First-principles data

- ZnCd2S2Te (Cm): r²SCAN Zn3S2Te–Cd3S2Te mixing energy (Imm2 endmembers as reference) 13.89 meV atom⁻¹